Computed values

Task: estimate the r²SCAN+D3(BJ)-ATM result for Mg3Sc4Hf (P4/mmm).
Answer: DOS within ~0.4 eV of E_F 0.988 states/eV per atom

Q: What does PET-OMat-S (machine-learned potential) give for MgLa2O4 (Cmce)?
A: The cell volume per atom is 14 Å^3/atom.

Task: estimate the r²SCAN result for the (100) surface of In2AlN3 (I-4m2) (6.7 Å film).
Answer: computed min. direct gap 0.914 eV

Task: estimate the r²SCAN result for Co3NiCu3 (R3m).
Answer: E_form 0.1 eV/atom

Q: What does GGA-PBEsol give for Pd substituting for Ni in MgNi2Sb (Fm-3m) (1 in 16)?
A: The substitution energy E_sub is -0.5 eV.

Task: estimate the rSCAN result for the (110) surface of antifluorite Mg2Ge (Fm-3m) (6.7 Å film) (remark: doubtful: it includes the strain energy of another functional's geometry).
Answer: surface formation energy 0.9 J/m²

Q: What does r²SCAN+rVV10 give for substitutional Pt on the Pd site (PtPd) in PdNi4Cu3 (P2/c) (1-in-4 replacement)?
A: The DOS within ~0.4 eV of E_F is 0.866 states/eV per atom, the net magnetic moment of the simulation cell (spin only) is 11.15 Bohr magnetons and the maximum site-projected spin moment is 0.726 Bohr magnetons.

Q: What does PET-OMAD-S (machine-learned potential) give for substitutional Sb on the Pb site (SbPb) (site 2 of 2) in lead titanium oxide (PbTiO3) (C2/c) (1-in-8 replacement)?
A: The substitution energy E_sub is 0.3 eV.

Task: estimate the HSE result for neutral antisite K on the In sublattice (KIn) in K2NaInAs2 (C2/c) (24 atoms per supercell).
Answer: computed widest band gap in the vicinity of the Fermi level 0.780 eV, computed occupied-unoccupied gap 0.000 eV and maximum site-projected spin moment 0.300 Bohr magnetons

Q: What does HSE give for the (010) facet of IrCo5Al6 (Cmmm) (slab thickness = 6.1 Å)?
A: The electron work function is 4.7 eV.

Task: estimate the r²SCAN result for substitutional Al on the Co site (Al_Co) in L12 VCo3 (1-in-24 replacement).
Answer: DOS within ~0.4 eV of E_F 0.780 states/eV per atom

Q: What does HSE give for substitutional Si on the Ga site (SiGa) (site 3 of 4) in In3Ga4P5As2 (R3m) (1-in-12 replacement) (remark: doubtful)?
A: The net magnetic moment of the simulation cell (spin only) is 0.500 Bohr magnetons and the maximum site-projected spin moment is 0.022 Bohr magnetons.

Q: What does PET-OMAD-S (machine-learned potential) give for Ta8NiB6 (Amm2) (close pair)?
A: The pair interaction energy (negative = attractive) is 0.018 eV.

Q: What does HSE give for the (110) facet of TiVCrMn (P4mm) (slab thickness = 4.1 Å) (remark: doubtful: it includes the strain energy of another functional's geometry)?
A: The surface formation energy is 2.9 J/m².

Q: What does optB86b-vdW give for Ti6VSb2 (P-62m)?
A: The DOS within ~0.4 eV of E_F is 1.066 states/eV per atom.

Q: What does GGA-PBEsol give for Rb2NaMnH6 (P-3m1)?
A: The cell volume per atom is 17 Å^3/atom.